Simulation summary

## Al4CO4 [Cmc21]
CHGNet 0.3.0 (machine-learned potential) results
lowest zone-centre optic mode frequency (negative when imaginary): 117.4 cm^-1

## Ga₂Al₅As₂Sb₅ [No. 160]
PET-OMat-S (machine-learned potential) results
lowest zone-centre optic mode frequency (negative when imaginary): 29.13 cm^-1

## Sn₈CSi [No. 82]
r²SCAN results
lowest zone-centre optic mode frequency (negative when imaginary): 54.62 cm^-1

## CdN6 [C2], +2.4% uniaxial strain along [100]
PBEsol results
lowest zone-centre optic mode frequency (negative when imaginary): 49.05 cm^-1
direction-averaged optical dielectric constant: 3.461
n_avg (long-wavelength limit, mean over directions): 1.860